Computed values

## Al(CH3)2Cl on Mo(110)
rev-vdW-DF2 results
remark: some starts fell apart, so it may be short-lived
minimum bond length from adsorbed-species aluminum to surface molybdenum: 2.72 Å
minimum bond length from adsorbed-species chlorine to surface molybdenum: 2.59 Å
intra-adsorbate Al–C bond length: 1.99 Å
intra-adsorbate Al–Cl bond length: 2.33 Å